DFT results

According to r2SCAN meta-GGA, a Zn atom (with a share of the trapped electrons; neighbours O at 1.91, 1.95 and 2.02 Å; nearest metal In at 2.60 Å; 2.06 Å from the defect) at an O vacancy with one H 3.1 Å away (charge -1; as H on metal; the missing O was bonded to 2 Ga and 1 Zn; the metals nearest to the vacant site are In at 1.8 Å, Zn at 2.1 Å, Ga at 2.7 Å, In at 3.0 Å and Ga at 3.1 Å) in a-InGaZnO (In:Ga:Zn = 1:1:2) (remark: such values missed their lab check; a learned potential made the glass; it may ionize in a larger cell; metals trap two of the electrons, and in HSE06 such forms are almost never as stable as charge +1) has a ⁶⁷Zn quadrupolar coupling constant C_Q of 23.6 MHz and an asymmetry η_Q of the quadrupole coupling tensor of 0.34.
According to HSE06 on r2SCAN geometries, a Zn atom (bonded to 4 O; 3.65 Å from the defect) at an O vacancy holding one H (charge -1; as H on metal; the missing O was bonded to 1 In and 2 Zn; nearest metals Zn at 1.7 Å, Zn at 1.9 Å, In at 2.1 Å, Zn at 3.3 Å and Zn at 3.5 Å) in amorphous In-Zn oxide (In:Zn = 1:1) (remark: such values missed their lab check; a learned potential made the glass; it may ionize in a larger cell; metals trap two of the electrons, and in HSE06 such forms are almost never as stable as charge +1) has a ⁶⁷Zn quadrupolar coupling constant C_Q of 27.3 MHz.
At the r2SCAN with semicore states level, a Zn atom (bonded to 4 O at 1.95 to 2.14 Å) in a-InGaZnO (In:Ga:Zn = 4:1:1) (quenched sample no. 6, free of defects) (remark: such values missed their lab check; a learned potential made the glass) shows a ⁶⁷Zn quadrupolar coupling constant C_Q of 22.7 MHz.
At the r2SCAN with semicore states level, a Zn atom (bonded to 4 O at 1.92 to 2.11 Å) in indium zinc oxide (amorphous, 1 In per 2 Zn) (quenched sample no. 3, free of defects) (remark: such values missed their lab check; a learned potential made the glass) shows a ⁶⁷Zn quadrupolar coupling constant C_Q of -25.3 MHz.
At the r2SCAN meta-GGA level, a Zn atom (bonded to 4 O; 3.90 Å from the defect) at interstitial H (charge -1; as H on metal; nearest metals Zn at 1.6 Å, Zn at 1.7 Å, Ga at 3.2 Å, Ga at 3.2 Å and Ga at 3.5 Å) in gallium zinc oxide (amorphous, 1 Ga per 1 Zn) (remark: such values missed their lab check; a learned potential made the glass; usually not the lowest form at this charge; includes a lasting rearrangement of the glass) shows a ⁶⁷Zn quadrupolar coupling constant C_Q of 25.2 MHz and an asymmetry η_Q of the quadrupole coupling tensor of 0.32.
At the LAK on r2SCAN geometries level, a Zn atom (bonded to 5 O at 1.99 to 2.19 Å) in a-InGaZnO (In:Ga:Zn = 5:1:3) (quenched sample no. 6, free of defects) (remark: such values missed their lab check; a learned potential made the glass) shows a ⁶⁷Zn quadrupolar coupling constant C_Q of 16.9 MHz.
According to HSE06 on r2SCAN geometries, a Zn atom (bonded to 5 O; to 4 O without the defect; 2.74 Å from the defect) at interstitial H (charge -1; as H on metal; nearest metals Zn at 1.8 Å, Ga at 1.8 Å, Zn at 2.2 Å, Zn at 2.5 Å and Zn at 2.7 Å) in a-InGaZnO (In:Ga:Zn = 1:1:4) (remark: such values missed their lab check; a learned potential made the glass; usually not the lowest form at this charge) has a ⁶⁷Zn quadrupolar coupling constant C_Q of -19.8 MHz.
According to LAK on r2SCAN geometries, a Zn atom (neighbours O at 1.91, 1.98, 2.01 and 2.10 Å; nearest metal Zn at 2.71 Å; 2.88 Å from the defect) at interstitial H (charge +1; as a hydroxyl; nearest metals Zn at 2.4 Å, Zn at 2.5 Å, Zn at 2.5 Å, Zn at 2.6 Å and Zn at 2.8 Å) in gallium zinc oxide (amorphous, 1 Ga per 5 Zn) (remark: such values missed their lab check; a learned potential made the glass; includes a lasting rearrangement of the glass) has a ⁶⁷Zn quadrupolar coupling constant C_Q of -23.7 MHz and an asymmetry η_Q of the quadrupole coupling tensor of 0.48.
At the r2SCAN meta-GGA level, a Zn atom (bonded to 5 O; 3.96 Å from the defect) at interstitial H (charge +1; as a hydroxyl; nearest metals Zn at 2.4 Å, Zn at 2.4 Å, Zn at 2.5 Å, Zn at 2.5 Å and In at 3.0 Å) in indium zinc oxide (amorphous, 1 In per 3 Zn) (remark: such values missed their lab check; a learned potential made the glass; includes a lasting rearrangement of the glass) shows a ⁶⁷Zn quadrupolar coupling constant C_Q of 27.9 MHz and an asymmetry η_Q of the quadrupole coupling tensor of 0.32.
According to LAK on r2SCAN geometries, a Zn atom (bonded to 4 O; 3.21 Å from the defect) at an O vacancy holding two H (charge 0; as two H on metals; the missing O was bonded to 1 Ga and 3 Zn; nearest metals Zn at 2.0 Å, Ga at 2.2 Å, Zn at 2.3 Å, Zn at 2.3 Å and Ga at 3.3 Å) in gallium zinc oxide (amorphous, 1 Ga per 2 Zn) (remark: such values missed their lab check; a learned potential made the glass; the sign means little, as η is near 1) has a ⁶⁷Zn quadrupolar coupling constant C_Q of 32.1 MHz.
According to HSE06 on r2SCAN geometries, a Zn atom (bonded to 4 O; to 5 O without the defect; 2.27 Å from the defect) at an O vacancy (charge +2; the missing O was bonded to 1 In, 1 Ga and 2 Zn; nearest metals Ga at 2.2 Å, Zn at 2.2 Å, Zn at 2.3 Å, In at 2.5 Å and Zn at 2.9 Å) in a-InGaZnO (In:Ga:Zn = 1:3:6) (remark: such values missed their lab check; a learned potential made the glass) has a ⁶⁷Zn quadrupolar coupling constant C_Q of 34.2 MHz.
According to LAK on r2SCAN geometries, a Zn atom (bonded to 4 O at 1.96 to 2.06 Å) in indium zinc oxide (amorphous, 1 In per 5 Zn) (quenched sample no. 6, free of defects) (remark: such values missed their lab check; a learned potential made the glass) has a ⁶⁷Zn quadrupolar coupling constant C_Q of 20.2 MHz.
According to r2SCAN meta-GGA, a Zn atom (bonded to 4 O; 3.02 Å from the defect) at interstitial H (charge -1; as a hydroxyl; nearest metals Ga at 2.4 Å, Ga at 2.5 Å, Ga at 2.5 Å, Ga at 2.7 Å and Ga at 2.9 Å) in gallium zinc oxide (amorphous, 5 Ga per 1 Zn) (remark: such values missed their lab check; a learned potential made the glass; metals trap two of the electrons; includes a lasting rearrangement of the glass) has a ⁶⁷Zn quadrupolar coupling constant C_Q of -13.8 MHz and an asymmetry η_Q of the quadrupole coupling tensor of 0.71.
At the r2SCAN meta-GGA level, a Zn atom (bonded to 5 O; 2.84 Å from the defect) at an O vacancy (charge 0; the missing O was bonded to 2 Ga and 1 Zn; nearest metals Ga at 1.3 Å, Zn at 1.9 Å, Ga at 2.7 Å, Zn at 2.8 Å and In at 3.4 Å) in amorphous In-Ga-Zn oxide (In:Ga:Zn = 2:1:2) (remark: such values missed their lab check; a learned potential made the glass; includes a lasting rearrangement of the glass) shows a ⁶⁷Zn quadrupolar coupling constant C_Q of 23.3 MHz and an asymmetry η_Q of the quadrupole coupling tensor of 0.67.
At the LAK on r2SCAN geometries level, a Zn atom (bonded to 5 O at 1.96 to 2.23 Å) in gallium zinc oxide (amorphous, 2 Ga per 1 Zn) (quenched sample no. 3, free of defects) (remark: such values missed their lab check; a learned potential made the glass) shows a ⁶⁷Zn quadrupolar coupling constant C_Q of 24.0 MHz.
According to r2SCAN with semicore states, a Zn atom (bonded to 4 O at 1.96 to 2.12 Å) in a-InGaZnO (In:Ga:Zn = 2:3:1) (quenched sample no. 7, free of defects) (remark: such values missed their lab check; a learned potential made the glass; the sign means little, as η is near 1) has a ⁶⁷Zn quadrupolar coupling constant C_Q of 27.2 MHz.